DFT results

[HLE17] KF5 (I41/amd): me* = 0.52 mₑ